DD-RSH-CAM predicts that interstitial Cl in MgO (space group Fm-3m) (remark: the guest may have taken a host atom's site) has a d_min(Cl–Mg), q = +1 of 2.32 Å.